First-principles data

Calculations on Ba2SnPb3Te6 (space group Cm) with HSE (remark: doubtful: it includes the strain energy of another functional's geometry) yield a mixing energy relative to BaPb₂Te₃ and BaSn₂Te₃ in the P-3m1 structure of 0.798 meV/atom.